ωB97X-D3(BJ) predicts that the reactant complex of the gas-phase protolysis Pt(acac)2 + HCOOH → Pt(HCOO)(acac) + Hacac (singlet; Hacac: acetylacetone (enol), acac: acetylacetonate) has a H-O bond distance (bond that forms during the reaction) of 1.85 Å and a hydrogen-oxygen bond order from Mayer analysis for the bond that the reaction forms of 0.04.
ωB97X-D3(BJ) predicts that the reactant complex of the gas-phase reaction Hf(CH3O)3Cp + B(OH)(OSiH3)2 → Hf(OB(OSiH3)2)(CH3O)2Cp + CH3OH (singlet; second reactant: a molecular model of boron's hydroxyl; surface modeled: silica) has a H-O bond distance (bond that forms during the reaction) of 2.73 Å and a hydrogen-oxygen bond order from Mayer analysis for the bond that the reaction forms of 0.00.